DFT results

Within r2SCAN meta-GGA, Zr₂Ru₃In₂ (space group I4/mmm, No. 139) is found to have a formation energy per atom of -0.4 eV/atom.
Y3BiO3 (space group C2/m) was studied in DFT (PBEsol), where its formation energy per atom equals -2.9 eV/atom.
Within HSE06 hybrid DFT, Ca₂NiCuAs₂ (space group P6̄m2, No. 187) is found to have a formation energy per atom of -0.9 eV/atom.
Rb₃Al₂Si₂ (space group I4/mmm, No. 139) was studied in r²SCAN+rVV10, where its formation energy per atom equals -0.1 eV/atom.
GaAl2N3 (space group Cmc21) was studied in r2SCAN meta-GGA, where its formation energy per atom equals -1.3 eV/atom.
Within r2SCAN meta-GGA, Mg₃Ni₅Pt (space group R3̄m, No. 166) is found to have a formation energy per atom of -0.3 eV/atom.
MgSe (space group Cmc21) was studied in r2SCAN meta-GGA, where its formation energy per atom equals -1.4 eV/atom. When MgSe (NaCl type (B1), Fm-3m) is measured, the formation enthalpy is -272 kJ/mol (298 K).
Within HSE06 hybrid DFT, Zn₃Ta₂O₈ (space group C2/c, No. 15) is found to have a formation energy per atom of -2.3 eV/atom.
Within r²SCANh, Sr₄GeN₄ (space group C2/c, No. 15) is found to have a formation energy per atom of -0.7 eV/atom.
CaNiO₃ (space group P6₃22, No. 182) was studied in r²SCAN+U, where its formation energy per atom equals -1.8 eV/atom.
ZrVSi (space group Pnma, No. 62) was studied in r2SCAN meta-GGA, where its formation energy per atom equals -0.8 eV/atom.
Sc₂AlC MAX phase was studied in DFT (PBEsol), where its formation energy per atom equals -0.5 eV/atom.
MgMn₅O₆ (space group P2₁, No. 4) was studied in r²SCANh, where its formation energy per atom equals -2.2 eV/atom.
Within r2SCAN meta-GGA, Y₁₂Co₃₅AlB₂₄ (space group Cmmm, No. 65) is found to have a formation energy per atom of -0.4 eV/atom.
Pd₆Hg₂Sb (space group Cmmm, No. 65) was studied in r2SCAN meta-GGA, where its formation energy per atom equals -0.3 eV/atom.
Within r2SCAN meta-GGA, MnFeCo2 (space group P4/mmm) is found to have a formation energy per atom of -0.2 eV/atom.
Ba₂CoSbO₆ (space group Amm2, No. 38) was studied in r²SCAN+U, where its formation energy per atom equals -2.2 eV/atom.
ordered NiGe₀.₅Si₁.₅ (space group P4/nmm, No. 129) was studied in r2SCAN meta-GGA, where its formation energy per atom equals -0.3 eV/atom.
TiBeC (space group P6₃/mmc, No. 194) was studied in r2SCAN meta-GGA, where its formation energy per atom equals -0.6 eV/atom.
BeTe (space group Pnnm) was studied in r²SCAN+rVV10, where its formation energy per atom equals -0.4 eV/atom.
Within HSE06 hybrid DFT, calcium oxide (space group P6₃/mmc, No. 194) is found to have a formation energy per atom of -2.9 eV/atom. In the lab, CaO (cubic, Fm-3m) shows a formation enthalpy of -635.5 kJ/mol (293 K).
Within r²SCAN+rVV10, ordered K₀.₅Li₀.₅InS₂ (space group I4̄2m, No. 121) is found to have a formation energy per atom of -1.0 eV/atom.
ordered Ba₀.₇₅Sr₂.₂₅BiBr₃ (space group Pmmm, No. 47) was studied in HSE06 hybrid DFT, where its formation energy per atom equals -1.9 eV/atom.
Within r2SCAN meta-GGA, CuZr₈N₈S₅ (space group P2/m, No. 10) is found to have a formation energy per atom of -1.8 eV/atom.